First-principles data

SOGGA predicts that the point defect S_O (6-fold site) in Ta2SrBa3O9 (P-3m1) (1 out of 27) (remark: doubtful: it includes the strain energy of another functional's geometry) has a substitution energy of 2.62 eV.
r2SCAN+rVV10 gives Au substituting for Cu (next to 5 In and 9 Ni) in Ni5Cu3In4 (P3m1) (1 in 9) a substitution energy of 0.19 eV.